Simulation summary

1. B1 Cu1 S2 (Pna21): a fit to the RPA's screening (on r²SCAN's bands) inverse screening length 1.38 Å⁻¹
2. K1 Se3 Ta1 (Pnma): a fit to the RPA's screening (on r²SCAN's bands) inverse screening length 1.18 Å⁻¹